Simulation summary

Pd12AuSn3 in No. 123 / r2SCAN / occupation n_5p per Sn atom: 2.4 / centre of gravity of the occupied Sn 5p states with respect to the Fermi energy: -4.24 eV